DFT results

a Ge dangling bond (backed by two Si and one Ge) with added H near the interface of SiO2 on relaxed Si0.5Ge0.5(001), 0.9 Å into the Si0.5Ge0.5 from interface 1 by HSE06 (remark: one site in one model; a lower structure may be missing; this method missed its lab check) -> binding energy (positive if bound) relative to interstitial H 8.6 Å into the Si0.5Ge0.5 (Fermi level at the VBM of Si0.5Ge0.5) 2.11 eV, binding energy (positive if bound) relative to interstitial H 8.6 Å into the Si0.5Ge0.5 (Fermi level at mid-gap of Si0.5Ge0.5) 2.23 eV, binding energy (positive if bound) relative to interstitial H 8.6 Å into the Si0.5Ge0.5 (Fermi level at the CBM of Si0.5Ge0.5) 1.30 eV